Calculated properties

zinc silicate (space group I-42d, No. 122) by HSE06 → calculated energy band gap 4.78 eV [observed: Zn2SiO4 (willemite, R-3): band gap = 5.4 eV]
V7TiAl7BO28 (space group P1, No. 1) by HSE06 → calculated energy band gap 2.36 eV
TaHfBa2KO7 (space group P4/mmm, No. 123) by HSE06 → calculated energy band gap 2.29 eV
Mg2Ba6Li4NF17 (space group P4/mmm, No. 123) by HSE06 → calculated energy band gap 1.94 eV